Formula  Symmetry  Method  Lowest ω_opt(Γ) (< 0 if imaginary) [cm^-1]  Average high-frequency dielectric constant  n_avg (long-wavelength limit, mean over directions)  Extraordinary minus ordinary refractive index
Mo1 O8 Ti1 Y2  I4̄, No. 82  PBEsol  96.49  5.107  2.260  -0.075